DFT results

At the r2SCAN meta-GGA level, lanarkite-type Pb$_2$O(SeO$_4$) shows a Pb root mean square displacement (1D RMSD) at 0 K of 0.037 Å, a Se root mean square displacement (1D RMSD) at 0 K of 0.042 Å and an O root mean square displacement (1D RMSD) at 0 K of 0.073 Å.
According to r2SCAN+rVV10, EuI2 (P21/c) (at 300 K) has a median free path of the heat carriers of 13 nm, a median group velocity of heat-carrying phonons of 1.2 km s⁻¹ and a median lifetime of heat-carrying phonons of 9.5 ps.